First-principles data

crystal & functional & remark & result \\
\hline
amorphous Si57Zr22Mg21 oxynitride with 5% N & r2SCAN+rVV10 & a learned potential made the glass; this method failed its lab check; its conductivities tend to be low & Allen–Feldman thermal conductivity κAF at T = 100 K 0.433 W/mK; Allen–Feldman thermal conductivity κAF at T = 150 K 0.610 W/mK; Allen–Feldman thermal conductivity κAF at T = 200 K 0.732 W/mK; Allen–Feldman thermal conductivity κAF at T = 250 K 0.819 W/mK; Allen–Feldman thermal conductivity κAF at T = 400 K 0.969 W/mK; Allen–Feldman thermal conductivity κAF at T = 500 K 1.02 W/mK \\
non-crystalline 63.4SiO2–36.6SrO (mol%) & r2SCAN+rVV10 & a learned potential made the glass; this method failed its lab check; its conductivities tend to be low & Allen–Feldman thermal conductivity κAF at T = 600 K 0.719 W/mK \\
non-crystalline 48.3Al2O3-18.3Sc2O3-33.3SiO2 (mol%) & r2SCAN+rVV10 & a learned potential made the glass; this method failed its lab check; its conductivities tend to be low & Allen–Feldman thermal conductivity κAF at T = 100 K 0.511 W/mK; Allen–Feldman thermal conductivity κAF at T = 150 K 0.773 W/mK; Allen–Feldman thermal conductivity κAF at T = 200 K 0.968 W/mK; Allen–Feldman thermal conductivity κAF at T = 250 K 1.11 W/mK; Allen–Feldman thermal conductivity κAF at T = 400 K 1.34 W/mK; Allen–Feldman thermal conductivity κAF at T = 500 K 1.42 W/mK \\
non-crystalline 58.7Al2O3-41.3SrO (mol%) & r2SCAN+rVV10 & a learned potential made the glass; this method failed its lab check; its conductivities tend to be low & Allen–Feldman thermal conductivity κAF at T = 600 K 1.14 W/mK \\
amorphous Si58Al33Sr9 oxynitride with 27% N & r2SCAN+rVV10 & a learned potential made the glass; this method failed its lab check; its conductivities tend to be low & Allen–Feldman thermal conductivity κAF at T = 600 K 1.27 W/mK \\
amorphous C51H31Si18 at 1.798 g/cm³ & r2SCAN+rVV10 & a learned potential made the glass; this method failed its lab check; its conductivities tend to be low & Allen–Feldman thermal conductivity κAF at T = 600 K 0.806 W/mK \\
non-crystalline 94.7SiO2-5.3Li2O (mol%) & r2SCAN+rVV10 & a learned potential made the glass; this method failed its lab check; its conductivities tend to be low & Allen–Feldman thermal conductivity κAF at T = 100 K 0.490 W/mK; Allen–Feldman thermal conductivity κAF at T = 150 K 0.687 W/mK; Allen–Feldman thermal conductivity κAF at T = 200 K 0.824 W/mK; Allen–Feldman thermal conductivity κAF at T = 250 K 0.923 W/mK; Allen–Feldman thermal conductivity κAF at T = 400 K 1.10 W/mK; Allen–Feldman thermal conductivity κAF at T = 500 K 1.16 W/mK \\
non-crystalline 78HfO2-22WO3 (mol%) & r2SCAN+rVV10 & a learned potential made the glass; this method failed its lab check; its conductivities tend to be low & Allen–Feldman thermal conductivity κAF at T = 600 K 0.803 W/mK \\
amorphous Si95H5 at 2.381 g/cm³ & r2SCAN+rVV10 & a learned potential made the glass; this method failed its lab check; its conductivities tend to be low & Allen–Feldman thermal conductivity κAF at T = 100 K 0.463 W/mK; Allen–Feldman thermal conductivity κAF at T = 150 K 0.609 W/mK; Allen–Feldman thermal conductivity κAF at T = 200 K 0.692 W/mK; Allen–Feldman thermal conductivity κAF at T = 250 K 0.742 W/mK; Allen–Feldman thermal conductivity κAF at T = 400 K 0.808 W/mK; Allen–Feldman thermal conductivity κAF at T = 500 K 0.826 W/mK \\
non-crystalline 51.5SnO2-17In2O3-19.9ZnO-11.7WO3 (mol%) & r2SCAN+rVV10 & a learned potential made the glass; this method failed its lab check; its conductivities tend to be low & Allen–Feldman thermal conductivity κAF at T = 100 K 0.418 W/mK; Allen–Feldman thermal conductivity κAF at T = 150 K 0.548 W/mK; Allen–Feldman thermal conductivity κAF at T = 200 K 0.637 W/mK; Allen–Feldman thermal conductivity κAF at T = 250 K 0.699 W/mK; Allen–Feldman thermal conductivity κAF at T = 400 K 0.797 W/mK; Allen–Feldman thermal conductivity κAF at T = 500 K 0.826 W/mK \\
non-crystalline 45.6HfO2-43.3ZrO2-11.1Al2O3 (mol%) & r2SCAN+rVV10 & a learned potential made the glass; this method failed its lab check; its conductivities tend to be low & Allen–Feldman thermal conductivity κAF at T = 600 K 1.09 W/mK \\
non-crystalline 86.5SiO2-9.4ZrO2-4.2Al2O3 (mol%) & r2SCAN+rVV10 & a learned potential made the glass; the cells have voids; this method failed its lab check; its conductivities tend to be low & Allen–Feldman thermal conductivity κAF at T = 600 K 0.959 W/mK \\